Calculated properties

formula & space group & case & theory & remark & result \\
\hline
TiNiSi & P-62m & neutral Ti vacancy, 27-atom cell & DFT (r2SCAN) & - & average outward relaxation of the first-neighbor shell around the defect -0.032 angstrom; maximum host-atom displacement 0.328 angstrom \\
BaY$_{2}$S$_{3}$ & No. 164 & point defect Ta$_\text{Y}$, sublattice concentration 1/8 & DFT-PBEsol & - & electronic density of states near the Fermi level (within about 0.4 eV) 0.390 states/eV per atom \\
Cr$_{2}$GaC MAX phase & - & - & AM05 & - & electronic density of states near the Fermi level (within about 0.4 eV) 0.906 states/eV per atom \\
Sc$_{2}$Ga$_{2}$AlN$_{5}$ & No. 160 & - & DFT (r2SCAN) & - & a-axis lattice constant 3.059 angstrom; c-axis length 36.86 angstrom \\
BaScV$_{2}$O$_{8}$ & No. 164 & - & DFT (r2SCAN) & - & a-axis lattice constant 5.591 angstrom; c-axis length 7.331 angstrom \\
MnAu$_{2}$Zn & No. 225 & (110) surface, 8.9-Å-thick slab & WC & doubtful & DOS spin polarization near E$_{F}$ -16.30 % \\
Nb$_{2}$V$_{2}$S$_{5}$Te$_{3}$ & No. 6 & - & PBEsol+DMFT & - & maximum dynamically screened moment of a d shell in the paramagnetic state 0.886 μB; max. d-shell μ$_{inst}$ 1.974 μB; mass enhancement m*/m 1.550 \\
ScTiNi4Al2 & P4/mmm & Zr substituting for Ti, 1 in 4 & BEEF-vdW & - & electronic density of states near the Fermi level (within about 0.4 eV) 0.708 states/eV per atom \\
Ta3WS7Se & Cm & Sb substituting for S (site 2 of 7), 1 in 21 & DFT (LDA) & - & electronic density of states near the Fermi level (within about 0.4 eV) 0.508 states/eV per atom \\
WSnS$_{4}$ & No. 12 & 2D form, layer number N = 1 & DFT (LDA) & doubtful & vacuum work function 6.14 eV \\
LaRh2P2 & P4/nmm & neutral La vacancy, 40-atom cell & TASK & - & electronic density of states near the Fermi level (within about 0.4 eV) 0.512 states/eV per atom \\
SrAg$_{2}$Zn & No. 160 & (11$\bar{2}$0) surface, 4.5-Å-thick slab & DFT (r2SCAN) & - & mean nearest-neighbor separation 2.790 angstrom; slab thickness d between the centres of the outermost atoms 2.403 angstrom; shortest interatomic distance d$_{min}$ 2.618 angstrom \\
wurtzite ZnSe & P63mc & Ge substituting for Zn, 1 in 18 & DFT (r2SCAN) & - & substitution energy 2.36 eV \\
Ga5AlP5As & P1 & Te substituting for P (site 5 of 5), 1 in 10 & DFT-PBEsol & doubtful: it relaxed to a cell whose proportions differ from the given one's by over 8% & substitution energy 1.27 eV \\
CaCu$_{2}$GeS$_{4}$ & No. 121 & (100) surface, 5.8-Å-thick slab & DFT-PBEsol & - & surface energy γ 0.67 J m⁻² \\
AgCuIn$_{4}$ & No. 69 & point defect Co$_\text{Cu}$, sublattice concentration 1/4 & hybrid DFT (HSE06) & - & electronic density of states near the Fermi level (within about 0.4 eV) 0.359 states/eV per atom \\
Zr$_{2}$TiS$_{6}$ & No. 164 & point defect P$_\text{S}$ (site 2 of 3), sublattice concentration 1/24 & rVV10 & doubtful & net spin magnetisation per cell 0.333 μB; highest spin magnetic moment among all atomic sites 0.068 μB \\
pyrochlore Ca$_{2}$Ru$_{2}$O$_{7}$ & - & - & hybrid DFT (HSE06) & doubtful: the cells may be in different spin or electronic states, so their differences needn't come from the stated change & electronic density of states near the Fermi level (within about 0.4 eV) 0.432 states/eV per atom \\
Pd$_{13}$Si$_{2}$ & No. 2 & point defect Bi$_\text{Si}$, sublattice concentration 1/4 & hybrid DFT (HSE06) & - & electronic density of states near the Fermi level (within about 0.4 eV) 0.470 states/eV per atom \\
Cr$_{8}$Ru$_{5}$ & No. 166 & (10$\bar{1}$1) surface, 11.8-Å-thick slab & hybrid DFT (HSE06) & - & electronic density of states near the Fermi level (within about 0.2 eV) 0.684 states/eV per atom \\
Ca$_{3}$Ga$_{4}$Si$_{2}$ & No. 12 & - & DFT (r2SCAN) & - & average volume per atom 21.9 A^3/atom \\
GaAl$_{7}$N$_{7}$As & No. 6 & point defect v$_\text{N}^{0}$ (site 1 of 7), supercell of 32 atoms & DFT (r2SCAN) & - & average outward relaxation of the first-neighbor shell around the defect -0.035 angstrom; maximum host-atom displacement 0.114 angstrom \\
Y$_{2}$InN & No. 63 & (001) surface, 4.8-Å-thick slab & PET-OMat-S (machine-learned potential) & - & surface energy γ 0.83 J m⁻² \\
InAl$_{4}$P$_{4}$As & No. 160 & (11$\bar{2}$0) surface, 4.0-Å-thick slab & hybrid DFT (HSE06) & - & surface energy γ 0.68 J m⁻² \\